Calculated properties

Compound	Symmetry	System	Method	TS-corrected HSE06 chain–chain binding energy E_bind [meV/Å]
AuPS4	P-1	scheme: MBD-FI, parts: chains	HSE06+TS	80